WTiO4 (P21/c) by DFT (PBEsol) => mean density of states in a window of roughly ±0.4 eV centred on E$_F$ 0.547 states/eV per atom
GeO$_6$SnZn$_2$ (R3, No. 146), (0001) plane strained biaxially by -4.5% by SevenNet-l3i5 (machine-learned potential) => energy difference ΔE with respect to the unstrained lattice 53.99 meV/atom, mean biaxial stress (tension positive) -18.41 GPa
indium gallium aluminum arsenide In$_3$Ga$_2$AlAs$_6$ (P$\bar{4}$m2, No. 115), +3.6% [100] uniaxial strain by PET-OMAD-S+D3(BJ) (machine-learned potential) => energy difference ΔE with respect to the unstrained lattice 7.665 meV/atom, σ$_{uniaxial}$ (tensile > 0) 2.700 GPa
titanium platinum silicide TiPtSi$_2$ (P4/mmm, No. 123) by DFT (PBE) => lowest q = 0 optical phonon frequency ν$_{opt}$ (minus sign if imaginary) 49.17 1/cm